Simulation summary

## Hf$_{3}$VNi$_{4}$ (P4/mmm)
DFT-PBEsol results
remark: doubtful
magnetocrystalline anisotropy K per atom (K > 0 for an easy axis): -0.003 meV/atom

## Y$_{2}$Ir$_{2}$Co (Immm)
DFT-PBEsol results
remark: doubtful
magnetocrystalline anisotropy K per atom (K > 0 for an easy axis): 0.449 meV/atom
uniaxial magnetocrystalline anisotropy constant K$_{u}$ (positive for easy axis): 3.845 MJ/m³

## Ru2CoPt4Cu (P4/mmm), -1.5% biaxial strain in the (001) plane, other dimensions held
DFT-PBEsol results
remark: doubtful
magnetocrystalline anisotropy K per atom (K > 0 for an easy axis): -0.159 meV/atom

## Hf2MnCo3 (R-3m), -1% biaxial strain in the (0001) plane
DFT-PBEsol results
remark: doubtful
magnetocrystalline anisotropy K per atom (K > 0 for an easy axis): -0.241 meV/atom
uniaxial magnetocrystalline anisotropy constant K$_{u}$ (positive for easy axis): -2.963 MJ/m³